Simulation summary

r2SCAN predicts that Zr<sub>2</sub>N<sub>2</sub>Se (P6<sub>3</sub>/mmc) (under biaxial strain of -0.5% in the (0001) plane) has a lowest zone-center optical phonon frequency (negative if imaginary) of 71.95 1/cm.

SevenNet-l3i5+D3(BJ) (machine-learned potential) predicts that CdAg<sub>2</sub>SiSe<sub>4</sub> (I-42m) (uniaxial [001] strain of +1%) has a lowest zone-center optical phonon frequency (negative if imaginary) of 20.05 1/cm.

r2SCAN+D3(BJ) gives rubidium sodium tantalum selenide (RbNa<sub>2</sub>TaSe<sub>4</sub>) (I-42m) a lowest zone-center optical phonon frequency (negative if imaginary) of 44.37 1/cm, a ⟨ε<sub>∞</sub>⟩ of 4.063, an orientationally averaged refractive index in the long-wavelength limit of 2.016 and a n<sub>e</sub> − n<sub>o</sub> of 0.009.

PBEsol+D3(BJ) predicts that CO<sub>2</sub> (P4<sub>2</sub>/mnm) (at 2 GPa) has a lowest zone-center optical phonon frequency (negative if imaginary) of 136.9 1/cm.

PET-OMat-S (machine-learned potential) gives lead cadmium selenide (PbCdSe<sub>2</sub>) (Pmc2<sub>1</sub>) a lowest zone-center optical phonon frequency (negative if imaginary) of 18.24 1/cm.

r2SCAN gives MoInO4 (Cmmm) a lowest zone-center optical phonon frequency (negative if imaginary) of -56.93 1/cm.

r2SCAN+D3(BJ)-ATM predicts that barium lanthanum tantalum oxide (Ba<sub>2</sub>LaTaO<sub>6</sub>) (R-3) (-3% biaxial strain parallel to (0001), zero out-of-plane strain) has a lowest zone-center optical phonon frequency (negative if imaginary) of -63.83 1/cm, a ⟨ε<sub>∞</sub>⟩ of 4.364, an orientationally averaged refractive index in the long-wavelength limit of 2.089 and a n<sub>e</sub> − n<sub>o</sub> of -0.028.

r2SCAN gives indium gallium aluminum arsenide (In<sub>2</sub>GaAl<sub>2</sub>As<sub>5</sub>) (I-4m2) a lowest zone-center optical phonon frequency (negative if imaginary) of 49.77 1/cm, a Tr(κ<sub>L</sub>)/3 at room temperature of 18.38 W/(m·K), a lattice thermal conductivity perpendicular to the c axis at room temperature of 21.94 W/(m·K) and a lattice thermal conductivity (κ<sub>xx</sub> + κ<sub>yy</sub> + κ<sub>zz</sub>)/3 at room temperature with one isotope per element of 18.44 W/(m·K).

PET-MAD-S 1.6 (machine-learned potential) predicts that ordered GaP<sub>0.2</sub>As<sub>0.8</sub> (I-4m2) (under biaxial strain of +1.6% in the (001) plane) has a lowest zone-center optical phonon frequency (negative if imaginary) of 63.38 1/cm.

PBEsol gives the Ag-Cu-Zn compound AgCuZn<sub>2</sub> (Pmm2) a lowest zone-center optical phonon frequency (negative if imaginary) of 76.89 1/cm, an electron-phonon coupling constant λ of 0.345 and an electron mean free path (EMFP) at room temperature of 16.04 nm.

As measured, unstrained MgCaPO4F (isokite, C2/c) has a refractive index of 1.594 (at 589 nm, monoclinic). PBEsol predicts that isokite (MgCaPO<sub>4</sub>F) (+1.12% shear deformation between [100] and [010]) has a lowest zone-center optical phonon frequency (negative if imaginary) of 47.96 1/cm, a ⟨ε<sub>∞</sub>⟩ of 2.787 and an orientationally averaged refractive index in the long-wavelength limit of 1.669.

HSE03 gives calcium iridium manganese silicide (CaIrMnSi<sub>2</sub>) (I-4m2) a lowest zone-center optical phonon frequency (negative if imaginary) of 152.2 1/cm.